Computed values

amorphous-phase As₂Se₃, reaction Se-Se + H2O → Se-OH + H-Se of one molecule with one Se-Se bond, at a representative 2.37 Å bond whose attacked Se binds 1 Se and 1 As and whose leaving Se binds 1 Se and 1 As at 101° to the bond by r2SCAN+rVV10 (remark: not checked against measurements; a learned potential made the glass) → pre-reactive complex energy relative to the separated reactants (free molecule and empty glass) -0.30 eV
amorphous In-Ga-Zn-O (In:Ga:Zn = 1:4:1), O atom (bonded to 1 Ga and 2 Zn; 3.67 Å from the defect) at interstitial H (charge +1; as a hydroxyl; nearest metals Zn at 2.5 Å, Ga at 2.5 Å, Ga at 2.6 Å, Zn at 2.6 Å and Ga at 2.7 Å) by LAK on r2SCAN geometries (remark: such values missed their lab check; a learned potential made the glass) → C_Q(¹⁷O) 5.07 MHz
step HCOOH* → HCOO* + H* on p-cymene-precovered Ru(0001) (0.6 p-cymene/nm²), 1.59 nm² cell, cymene: p-cymene by harmonic transition-state theory on optB88-vdW//rev-vdW-DF2 (remark: the same calculation in rev-vdW-DF2 missed its lab check on clean surfaces' barriers; any barrier to entering the layer is left out) → log10(reaction probability per collision from the gas) at 300 °C, site blocking by the layer ignored 0.0
amorphous GaZnO_x (Ga/Zn = 5/1), metal atom (of those within 4 Å) whose 1s level changes most at interstitial H (charge +1) by HSE06 ΔSCF on r2SCAN geometries (remark: not checked against measurements; a learned potential made the glass; without the cell's charged background, about 0.2 eV higher per unit of positive charge; some sites include a lasting rearrangement of the glass) → lowest shift in Zn 2p core-electron binding energy (ΔCEBE) among 11 zinc sites, measured from the zinc mean in the defect-free film -0.56 eV, Zn 2p core-level binding energy shift relative to the Zn average in the defect-free film (maximum over 11 sites where the atom is Zn) 1.05 eV, ΔEB(Zn 2p) relative to the Zn average in the defect-free film (mean of the 3 sites coordinated to 3 O) 0.81 eV, ΔEB(Zn 2p) relative to the Zn average in the defect-free film (mean of the 5 sites coordinated to 4 O) 0.14 eV, ΔEB(Zn 2p) relative to the Zn average in the defect-free film (mean of the 3 sites coordinated to 5 O) -0.16 eV
Ga₂O₃ with an amorphous structure, Ga atom (bonded to 5 O at 1.85 to 2.00 Å), defect-free, melt-quenched sample 8 by HSE06 on r2SCAN geometries (remark: such values missed their lab check; a learned potential made the glass) → ⁷¹Ga quadrupolar coupling constant C_Q -7.9 MHz
aluminum substituting for indium together with added fluorine near the amorphous HfO₂/amorphous In₂O₃ interface, in the amorphous In₂O₃, 0.3 Å away from interface 1 by HSE06 hybrid DFT (remark: one site in one model; its depth differs with its charge; this method missed its lab check) → isotropic part of the 17O hyperfine tensor at the atom with the largest spin, charge state 0 -72.9 MHz
ferroelectric t-BaTiO₃(001) (P4mm) between (001)-oriented platinum plates with no voltage across them, 17 cation layers with TiO₂ termination, fcc Pt coherently strained to the film in-plane, ideal abrupt interfaces, single domain, full Al substitution of the outermost cation plane at the top interface, polarization directed away from the bottom interface by PBEsol with a finer k-mesh on r2SCAN+rVV10 geometries (remark: the same calculation in HSE06 missed its lab check; carriers spilled into the film in r2SCAN+rVV10, so barriers and fields reflect a pinned band edge, not the interface) → electron barrier Φe at the interface with negative bound polarization charge 0.24 eV, n-type SBH (polarization into the interface) -0.16 eV, hole Schottky barrier height with polarization pointing away from the interface 1.58 eV, hole Schottky barrier height with polarization pointing toward the interface 1.98 eV
luzonite Ga3AlAs4 (space group P-43m), interstitial P, an ordered alloy, with the pure elements as reservoirs by r2SCAN with HSE06 band edges + a polaron self-interaction correction (remark: a lower state may be missing; not checked against measurements) → formation energy with the Fermi level at midgap 3.30 eV, most stable charge state with the Fermi level at midgap 0.00 e
one N atom on free-standing graphene with a 21.8° tilt boundary of pentagons and heptagons, permeation TS by r2SCAN+rVV10 (remark: bonds of the sheet break open) → highest harmonic normal-mode frequency of the guest with all host atoms fixed 1475 cm-1, 2nd highest harmonic vibrational frequency of the guest (sheet fixed) 805 cm-1, harmonic frequency of the adsorbate's 3rd highest mode (substrate held fixed) 123 cm-1
the aqueous cleavage of the Ge-Si bond of GeH(OH)2-SiH3 (a cluster model of SiGe) by HF2⁻ with NH4⁺, 3 further explicit waters, etchant at 1 mol/L, its parts already together, associative path by r2SCAN-D4/SMD//B3LYP-D4 (remark: this method missed its lab check; ωB97M-V's barriers for Ge and SiGe are far above those from measured etch rates) → Δ‡G at 25 °C (greatest increase from the reactants or any preceding local minimum) 142.8 kJ/mol, log10 of the Eyring rate constant per bond (s⁻¹) at 25 °C and 1 M preassociated etchant -12.2
an adatom of Cl on free-standing monolayer MoS2 (2H) under 2% biaxial compression by r2SCAN+rVV10 (remark: such values missed their lab check) → ε(0/1+) − Ev 0.19 eV, Ec − ε(0/1+) 1.84 eV, absolute (+1/0) transition level (vacuum level = 0) -5.91 eV, ε(1−/0) − Ev 1.14 eV, Ec − ε(1−/0) 0.89 eV, absolute (0/-1) transition level (vacuum level = 0) -4.96 eV
O vacancy with added N near the amorphous HfO₂/amorphous SiO₂ interface, in the amorphous HfO₂, 2.0 Å away from interface 1 by HSE06 hybrid DFT (remark: one site in one model; a metastable level; includes a wider rearrangement of the stack; this method missed its lab check) → +3/+2 CTL referenced to the VBM of amorphous HfO₂ 1.60 eV